Within r²SCAN+U, monoclinic WTi2O6 in C2/m, monoclinic is found to have a r.m.s. amplitude of vibration of titanium parallel to the a axis at 298 K of 0.077 Å, an rms displacement of Ti along the b axis at 298 K of 0.071 Å, a u_rms of Ti along c at 298 K of 0.083 Å, a r.m.s. amplitude of vibration of tungsten parallel to the a axis at 298 K of 0.050 Å, an rms displacement of W along the b axis at 298 K of 0.053 Å and a u_rms of W along c at 298 K of 0.048 Å.

Within r²SCAN+SOC, Sr3P4 in Fdd2 (remark: The undoped crystal's own electrons and holes change the coefficient by 10 μV/K or more up to 10¹⁸ per cm³ at 900 K, and the second set's often at heavier doping and lower temperature too. Those values hang on the gap, and on giving electrons and holes the same relaxation time. r2SCAN usually makes a gap too narrow. HSE06 gives these bands a gap of 1.49 eV) is found to have a S_undoped(600 K) with DOS scattering of -843 μV/K and a S_undoped(900 K) with DOS scattering of -562 μV/K.

N-type conduction in orthorhombic Y2SrGeN4 in Cmcm, orthorhombic was studied in HSE06+SOC, where its absolute Seebeck coefficient S(T = 600 K) at doping level N = 1e+18 cm⁻³ equals -496 μV/K, its absolute Seebeck coefficient S(T = 600 K) at doping level N = 1e+19 cm⁻³ equals -301 μV/K and its absolute Seebeck coefficient S(T = 600 K) at doping level N = 1e+20 cm⁻³ equals -130 μV/K.

Within r2SCAN meta-GGA, orthorhombic chromium disilicide in Fddd, orthorhombic (calculated at 600 K) is found to have a lattice thermal conductivity (k_L) of 13 W/m·K, a lattice thermal conductivity without isotope scattering of 13 W/m·K, a κ_lat (grain size 100 nm) of 11 W/m·K, a lattice thermal diffusivity (D_lat) of 3.9 mm²/s, a constant-volume volumetric heat capacity ρc_v of 3.39 MJ/(m³ K) and a heat-capacity-weighted mean anharmonic linewidth relative to frequency (%) of 1.1.

Nb 3d5/2 core electrons in R-niobium pentoxide in C2/m, monoclinic was studied in HSE06 hybrid DFT, where its E_B measured from E_VBM equals 203.25 eV.

Within r²SCAN+U, monoclinic VAlGa2O6 in C2/c, monoclinic is found to have a ΔE_f of -2.57 eV/atom.

rhombohedral Ag3SF in R3, rhombohedral was studied in r²SCAN+SOC (remark: The undoped crystal's own electrons and holes change the coefficient by 10 μV/K or more up to 10¹⁸ per cm³ at 600 K and up to 10¹⁹ at 900 K, and the second set's often at heavier doping and lower temperature too. Those values, of which some even have their sign reversed, hang on the gap, and on giving electrons and holes the same relaxation time. r2SCAN usually makes a gap too narrow. HSE06 gives these bands a gap of 1.43 eV), where its intrinsic carrier concentration n_i at T = 600 K equals 1.2e+17 cm⁻³ and its intrinsic carrier concentration n_i at T = 900 K equals 2e+18 cm⁻³.

Electrons in Li3NbO4 in Pmn21 was studied in r²SCAN+SOC (remark: The electrons are so heavy that they may hop rather than move in bands, which the calculation assumes), where its absolute Seebeck coefficient S(T = 300 K) at doping level N = 1e+18 cm⁻³ equals -741 μV/K, its absolute Seebeck coefficient S(T = 300 K) at doping level N = 1e+19 cm⁻³ equals -543 μV/K, its absolute Seebeck coefficient S(T = 300 K) at doping level N = 1e+20 cm⁻³ equals -346 μV/K and its absolute Seebeck coefficient S(T = 300 K) at doping level N = 1e+21 cm⁻³ equals -162 μV/K.

Within r²SCAN+rVV10, triclinic VKH2Cl8 in P-1, triclinic is found to have a c_V(298 K) of 0.688 J g⁻¹ K⁻¹.

Within r2SCAN meta-GGA, orthorhombic TaAlMg2N4 in Pmn2_1, orthorhombic is found to have a C44 of 85.2 GPa, a C55 of 84.2 GPa and a C66 of 61.0 GPa.

rhombohedral Sc5C in R-3m, rhombohedral was studied in r2SCAN meta-GGA, where its calculated band gap E_g equals 0.00 eV.

orthorhombic CdAg2SiS4 in Pmn2_1, orthorhombic was studied in r2SCAN meta-GGA, where its bandgap temperature coefficient dE_g/dT at 300 K equals -0.45 meV/K, its band gap ZPR equals -114 meV, its band-gap renormalisation ΔE_g at T = 300 K equals -203 meV, its change in band gap from 0 to 300 K equals -89 meV and its isotropic average of the electronic dielectric tensor equals 5.80.